First-principles data

compound; symmetry; theory; remark; result; experiment
tetragonal Sr2CuFeO6; No. 123; r2SCAN meta-GGA; -; "maximum local moment m_max 2.83 Bohr magnetons; net magnetization 0.00 T; unsigned degree of spin polarisation at EF 0.00 %; energy change from FM to the most stable non-FM ordering -10 meV per magnetic atom"; -
VTeS; R3m; r2SCAN+rVV10; the magnetic order is undecided; "maximum local moment m_max 0.99 Bohr magnetons; net magnetization 0.18 T; unsigned degree of spin polarisation at EF 95 %; energy change from FM to the most stable non-FM ordering 3 meV per magnetic atom"; -
cubic MnAgSn; No. 216; r2SCAN meta-GGA; -; "maximum local moment m_max 4.29 Bohr magnetons; net magnetization 0.76 T; unsigned degree of spin polarisation at EF 27 %; energy change from FM to the most stable non-FM ordering 76 meV per magnetic atom"; -
cubic Hf7TcO16; No. 225; r2SCAN0; the magnetic order is undecided; "maximum local moment m_max 0.71 Bohr magnetons; net magnetization 0.05 T; energy change from FM to the most stable non-FM ordering -1 meV per magnetic atom"; -
tetragonal GdTaRu2; No. 123; r2SCAN meta-GGA; -; "maximum local moment m_max 7.11 Bohr magnetons; net magnetization 1.14 T; unsigned degree of spin polarisation at EF 26 %; energy change from FM to the most stable non-FM ordering 12 meV per magnetic atom"; -
orthorhombic HoCrO3; -; r2SCANh; 4f moments left out; "maximum local moment m_max 2.38 Bohr magnetons; net magnetization 0.00 T; energy change from FM to the most stable non-FM ordering -28 meV per magnetic atom"; ordered moment = 7.75 μB (for Ho, canted structure, neutron diffraction)
monoclinic La18Ni12O41; No. 8; r2SCAN meta-GGA; -; "maximum local moment m_max 1.50 Bohr magnetons; net magnetization 0.00 T; energy change from FM to the most stable non-FM ordering -52 meV per magnetic atom"; -
triclinic Y17MnZr6O36; No. 1; r2SCAN meta-GGA; the magnetic order is undecided; "maximum local moment m_max 4.23 Bohr magnetons; net magnetization 0.08 T; energy change from FM to the most stable non-FM ordering 0.0 meV per magnetic atom"; -
monoclinic MgFeP4O12; No. 15; r2SCAN+U; -; "maximum local moment m_max 3.46 Bohr magnetons; net magnetization 0.00 T; energy change from FM to the most stable non-FM ordering -2 meV per magnetic atom"; -
Ir7MoN16; P1; HSEsol; -; "maximum local moment m_max 0.54 Bohr magnetons; net magnetization 0.00 T; energy change from FM to the most stable non-FM ordering -1 meV per magnetic atom"; -
orthorhombic MoFe14Co; No. 65; r2SCAN meta-GGA; -; "maximum local moment m_max 2.82 Bohr magnetons; net magnetization 2.23 T; unsigned degree of spin polarisation at EF 17 %; energy change from FM to the most stable non-FM ordering 93 meV per magnetic atom"; -
orthorhombic MoFe2B4; No. 71; r2SCAN meta-GGA; -; "maximum local moment m_max 1.92 Bohr magnetons; net magnetization 0.00 T; unsigned degree of spin polarisation at EF 0.00 %; energy change from FM to the most stable non-FM ordering -86 meV per magnetic atom"; -
tetragonal MnIr8; No. 139; r2SCAN meta-GGA; -; "maximum local moment m_max 3.32 Bohr magnetons; net magnetization 0.11 T; unsigned degree of spin polarisation at EF 5 %; energy change from FM to the most stable non-FM ordering 187 meV per magnetic atom"; -
Ca16RhSi7O32; P1; r2SCAN meta-GGA; the magnetic order is undecided; "maximum local moment m_max 0.44 Bohr magnetons; net magnetization 0.02 T; energy change from FM to the most stable non-FM ordering 0.0 meV per magnetic atom"; -
GaCr8Ti7F48; I4/mmm; r2SCAN+U; the magnetic order is undecided; "maximum local moment m_max 3.08 Bohr magnetons; net magnetization 0.37 T; unsigned degree of spin polarisation at EF 100 %; energy change from FM to the most stable non-FM ordering 0.0 meV per magnetic atom"; -
monoclinic TiNb2Te6; No. 12; r2SCAN+D4; the magnetic order is undecided; "maximum local moment m_max 0.47 Bohr magnetons; net magnetization 0.06 T; unsigned degree of spin polarisation at EF 3 %; energy change from FM to the most stable non-FM ordering 0.0 meV per magnetic atom"; -
orthorhombic Co2NiGe2; No. 51; r2SCAN meta-GGA; -; "maximum local moment m_max 0.59 Bohr magnetons; net magnetization 0.14 T; unsigned degree of spin polarisation at EF 6 %; energy change from FM to the most stable non-FM ordering 7 meV per magnetic atom"; -
tetragonal Ba5Yb8Zn4O21; No. 87; HSE06 hybrid DFT; the magnetic order is undecided; "maximum local moment m_max 0.98 Bohr magnetons; net magnetization 0.00 T; energy change from FM to the most stable non-FM ordering 0.0 meV per magnetic atom"; -
monoclinic Ag8Cd16PtAl7O32; No. 8; r2SCAN meta-GGA; the magnetic order is undecided; "maximum local moment m_max 0.26 Bohr magnetons; net magnetization 0.01 T; energy change from FM to the most stable non-FM ordering -1 meV per magnetic atom"; -
rhombohedral Np2NiIr3; No. 166; r2SCAN meta-GGA; -; "maximum local moment m_max 3.55 Bohr magnetons; net magnetization 0.82 T; unsigned degree of spin polarisation at EF 33 %; energy change from FM to the most stable non-FM ordering 27 meV per magnetic atom"; -
triclinic BiNiVO5; No. 2; r2SCAN+U; -; "maximum local moment m_max 1.70 Bohr magnetons; net magnetization 0.00 T; energy change from FM to the most stable non-FM ordering -1 meV per magnetic atom"; -
tetragonal CrZr8Ge7O32; No. 82; HSE06 hybrid DFT; the magnetic order is undecided; "maximum local moment m_max 1.56 Bohr magnetons; net magnetization 0.05 T"; -
monoclinic CuAs2O6; No. 12; HSE06 hybrid DFT; -; "maximum local moment m_max 0.81 Bohr magnetons; net magnetization 0.00 T; energy change from FM to the most stable non-FM ordering -6 meV per magnetic atom"; -
monoclinic TaV2C; No. 8; r2SCAN meta-GGA; -; "maximum local moment m_max 0.89 Bohr magnetons; net magnetization 0.00 T; unsigned degree of spin polarisation at EF 0.00 %; energy change from FM to the most stable non-FM ordering -5 meV per magnetic atom"; -
orthorhombic Hf24MnSi15; No. 44; DFT (PBEsol); the magnetic order is undecided; "maximum local moment m_max 1.69 Bohr magnetons; net magnetization 0.00 T; unsigned degree of spin polarisation at EF 0.00 %; energy change from FM to the most stable non-FM ordering -2 meV per magnetic atom"; -
tetragonal ScZr2Sn; No. 123; r2SCAN meta-GGA; the magnetic order is undecided; "maximum local moment m_max 0.22 Bohr magnetons; net magnetization 0.00 T; unsigned degree of spin polarisation at EF 0.00 %; energy change from FM to the most stable non-FM ordering -1 meV per magnetic atom"; -
orthorhombic FeIn12V3O28; No. 44; r2SCAN meta-GGA; -; "maximum local moment m_max 2.17 Bohr magnetons; net magnetization 0.00 T; energy change from FM to the most stable non-FM ordering -2 meV per magnetic atom"; -
orthorhombic CaMg14FeO16; No. 47; r2SCAN+U+rVV10; -; "maximum local moment m_max 3.36 Bohr magnetons; net magnetization 0.00 T; energy change from FM to the most stable non-FM ordering -32 meV per magnetic atom"; -
monoclinic Mn4FeGe; No. 8; r2SCAN meta-GGA; -; "maximum local moment m_max 3.56 Bohr magnetons; net magnetization 0.00 T; unsigned degree of spin polarisation at EF 0.00 %; energy change from FM to the most stable non-FM ordering -135 meV per magnetic atom"; -
Cu3Au-type TiZn3; -; r2SCAN meta-GGA; -; "maximum local moment m_max 0.71 Bohr magnetons; net magnetization 0.00 T; unsigned degree of spin polarisation at EF 0.00 %; energy change from FM to the most stable non-FM ordering -27 meV per magnetic atom"; -
monoclinic PrY15Mo16O48; No. 8; r2SCAN+U; 4f moments left out; "maximum local moment m_max 1.67 Bohr magnetons; net magnetization 0.00 T; energy change from FM to the most stable non-FM ordering -60 meV per magnetic atom"; -
monoclinic CsFeF3; No. 15; r2SCAN+U; -; "maximum local moment m_max 3.46 Bohr magnetons; net magnetization 0.19 T; energy change from FM to the most stable non-FM ordering -18 meV per magnetic atom"; CsFeF3 (6H, P63/mmc): saturation moment per atom = 0.262 μB